Simulation summary

compound & space group & theory & remark & result \\
\hline
PuNi3-type Fe$_{3}$Th & R$\bar{3}$m & SevenNet-0 (machine-learned potential) & - & C$_{44}$ 23.62 GPa; Poisson's ratio (Hill) 0.392 \\
ZnHgCdTe$_{3}$ & P3m1 & GGA-PBEsol & - & C$_{44}$ 14.46 GPa; Poisson's ratio (Hill) 0.336; longitudinal wave velocity of the polycrystalline aggregate 3.166 km s⁻¹; transverse sound velocity v$_{t}$ of the polycrystalline aggregate 1.573 km s⁻¹; Debye temperature Θ$_{D}$ from the average sound velocity 165.5 K \\
AlGaSb$_{2}$ & P$\bar{4}$m2 & GGA-PBE & - & C$_{44}$ 36.56 GPa; Poisson's ratio (Hill) 0.248; longitudinal wave velocity of the polycrystalline aggregate 4.305 km s⁻¹; transverse sound velocity v$_{t}$ of the polycrystalline aggregate 2.493 km s⁻¹; Debye temperature Θ$_{D}$ from the average sound velocity 265.2 K \\
AuAg6 & R-3 & PET-OMat-S (machine-learned potential) & - & C$_{44}$ 18.70 GPa \\
CoCu & P-6m2 & SevenNet-0 (machine-learned potential) & - & C$_{44}$ 37.56 GPa \\
ScInN2 & R-3m & PET-MAD-S 1.6 (machine-learned potential) & - & C$_{44}$ 89.94 GPa \\
potassium bismuthate & R$\bar{3}$ & GGA-PBE & - & C$_{44}$ 16.34 GPa; highest Gamma-point phonon wavenumber of the calculated cell 531.1 cm^-1; Poisson's ratio (Hill) 0.306; longitudinal wave velocity of the polycrystalline aggregate 3.879 km s⁻¹; transverse sound velocity v$_{t}$ of the polycrystalline aggregate 2.049 km s⁻¹; Debye temperature Θ$_{D}$ from the average sound velocity 260.4 K \\
InGaSbP & R3m & GGA-PBE & doubtful & C$_{44}$ 25.44 GPa; Poisson's ratio (Hill) 0.280; longitudinal wave velocity of the polycrystalline aggregate 4.161 km s⁻¹; transverse sound velocity v$_{t}$ of the polycrystalline aggregate 2.299 km s⁻¹; Debye temperature Θ$_{D}$ from the average sound velocity 250.6 K \\
FeCoNi & P3m1 & SevenNet-0 (machine-learned potential) & - & C$_{44}$ 21.62 GPa \\
FePd & P63/mmc & MACE-MPA-0 (machine-learned potential) & - & C$_{44}$ 48.19 GPa; Poisson's ratio (Hill) 0.333; longitudinal wave velocity of the polycrystalline aggregate 5.082 km s⁻¹; transverse sound velocity v$_{t}$ of the polycrystalline aggregate 2.541 km s⁻¹; Debye temperature Θ$_{D}$ from the average sound velocity 351.2 K \\
Ge$_{4}$Te$_{3}$S & R3m & MACE-MPA-0 (machine-learned potential) & - & C$_{44}$ 20.40 GPa; highest Gamma-point phonon wavenumber of the calculated cell 207.7 cm^-1; mixing energy relative to GeTe and GeS in the R3m structure 4.228 meV per atom; Poisson's ratio (Hill) 0.294; longitudinal wave velocity of the polycrystalline aggregate 3.124 km s⁻¹; transverse sound velocity v$_{t}$ of the polycrystalline aggregate 1.686 km s⁻¹ \\
VRu$_{3}$Zr$_{3}$Si$_{2}$ & P$\bar{6}$2m & PET-MAD-S 1.6 (machine-learned potential) & - & C$_{44}$ 92.97 GPa; highest Gamma-point phonon wavenumber of the calculated cell 365.9 cm^-1 \\